Computed values

[Ta(H2PO4)2(OH)3(H2O)] (solvent: water) (octahedral, singlet, ligand bound by 2 phosphoryl O, protonated at phosphoryl O ×4; ligand, in any protonation state: phosphate) was studied in ωB97M-V/SMD//B3LYP-D4 with no outer waters, where its HOMO eigenvalue equals -10.957 eV, its energy of the lowest unoccupied molecular orbital (which may be diffuse) equals 0.580 eV, its Gibbs energy of solvation in a continuum solvent equals -178.3 kJ/mol and its electric dipole moment equals 11.73 D.